Computed values

rock-salt PbSe (Fm-3m), (110) surface plane, 4.4 Å thick layer / rVV10 (remark: doubtful: it includes the strain energy of another functional's geometry) / E_surf: 0.40 J m⁻²
YPb2TaO6 (Amm2), (010) surface, 6.2 Å film / DFT-PBE / valence band maximum below the vacuum level: 5.49 eV
monoclinic GaAl2 (C2/m), (001) surface plane, 9.4 Å thick layer / DFT-PBE / electronic DOS in a window of about ±0.2 eV centered on the Fermi energy: 0.443 states/eV per atom
Co2ZrSi2 (Fmmm) / SevenNet-0 (machine-learned potential) / volume: 13.6 Å³ per atom
orthorhombic ordered W0.5Mo0.5S2 (Pmma), two-dimensional structure, 3 layers thick / PBE+D3(BJ) / energy of cleavage: 0.56 J m⁻²
orthorhombic Cd2ZnS2Se (Imm2), (010) surface plane, 6.1 Å thick layer / HSE06@PBE / calculated bandgap energy: 2.58 eV
monoclinic ordered W0.75Mo0.25N (Cm) / DFT-PBE / lattice parameter a: 7.622 angstrom / b-axis lattice constant: 2.873 angstrom / c lattice constant: 7.642 angstrom
monoclinic BaTeO3 (P21/m), (001) surface plane, 13.5 Å thick layer / DFT (LDA) / valence band maximum below the vacuum level: 5.36 eV
HfNi2Si2 (I4/mmm), (100) surface, 5.6 Å film / DFT-PBE / E_surf: 2.20 J m⁻²
trigonal TaWS3Te (P3m1) / r2SCAN+rVV10 / lattice parameter a: 3.341 angstrom / c lattice constant: 12.71 angstrom
Ta2VC3 (Immm), (001) surface, 18.5 Å film / DFT-PBE / work function φ: 4.15 eV
cubic SnOS (P213), Sc at the Sn position, 1 in every 8 substituted / DFT-PBEsol / net spin magnetization integrated over the cell: 0.923 μ_B / largest local magnetic moment (spin contribution): 0.066 μ_B
monoclinic LaTaO4, (001) surface plane, 7.6 Å thick layer / DFT-PBEsol / calculated bandgap energy: 4.05 eV
InGaAlAs3, (010) thin film, film thickness ca. 10 Å, Miller indices {100} in the underlying tetragonal lattice, P substitution at the outermost As positions / DFT (r2SCAN) / electron affinity: 4.25 eV
SrGaSiH (P3m1), (11-20) surface, 4.2 Å film / DFT (r2SCAN) / film thickness (nucleus to nucleus): 4.336 angstrom
cubic CsKSe (F-43m) / DFT-PBEsol / static k value: 6.8
wurtzite ZnSe (P63mc), (11-20) surface plane, 10.1 Å thick layer / DFT-PBE / valence band maximum below the vacuum level: 5.80 eV [measured: ZnSe (F-43m): ionisation energy = 6.7 eV (approximate)]
monoclinic AlTaO4 (C2/m), (001) surface plane, 12.3 Å thick layer / MACE-MPA-0 (machine-learned potential) / E_surf: 0.77 J m⁻²
wurtzite CdTe (P63mc), (10-10) surface, 4.0 Å film / DFT-PBEsol / electron affinity: 3.55 eV [measured: CdTe (F-43m): electron affinity = 4.4 eV (approximate value)]
tetragonal ordered AgAl0.5Ga0.5Te2 (I-4) / MS2 (remark: doubtful: it includes the strain energy of another functional's geometry) / mixing enthalpy with respect to I-42d AgAlTe2 and I-42d AgGaTe2: 0.966 meV/atom
rhombohedral ordered In0.2Al0.8P0.6As0.4 (R3m), (11-20) surface plane, 6.0 Å thick layer / DFT-PBE / avg. NN distance rNN: 2.398 angstrom / film thickness (nucleus to nucleus): 4.699 angstrom / shortest interatomic distance: 2.333 angstrom
hexagonal ScAuGe (P63mc), neutral antisite Sc on the Ge sublattice, 36-atom supercell, referenced to the pure elements / PET-OMat-S (machine-learned potential) / E_form: 1.75 eV
rhombohedral In2S3 (R-3) / PBE+D3 / calculated bandgap energy: 0.73 eV [measured: In2S3 (I41/amd): band gap = 2.1 eV]
RuGeO4 (Cmmm), (010) surface, 12.7 Å film / DFT (r2SCAN) / electronic DOS in a window of about ±0.2 eV centered on the Fermi energy: 0.490 states/eV per atom